Computed values

Crystal  System  Theory  Remark  Result
amorphous SiO2 with 4.1 OH per nm²  etch step (*O)2SiF2 + ClF3(g) → (*O)SiF3 + *OClF2 (ClF3 breaking the Si-O back bond; once the site has reacted with 1 HF), at the Si that starts bonded to F at 1.57, F at 1.58, O at 1.60 and O at 1.61 Å, whose 1.61 Å bond breaks, 1.45 nm² cell  r²SCAN+rVV10  one patch of a glass that a learned potential made; one site of one small amorphous model; the surface is metastable, as it has a lower form  change in the cell's outward dipole (with the products adsorbed, from the surface before the step) -0.14 e Å
Ge(100)-(2×1), with one OH and one H on each dimer, and every OH on the same side of the row  O atom (in C4H10AlO; bonded to C and Al) of the adsorbed product of the step O-H* + AlMe2(OiPr) → O-AlMe(OiPr)* + CH4, coverage 0.78 per nm²  r²SCAN ΔSCF on r²SCAN+rVV10 geometries  its lab check passed, but had no case like this; the product may have lower forms  core-level O 1s binding energy (from the vacuum level of the adsorbate-free surface, calibrated to one measured line) 535.06 eV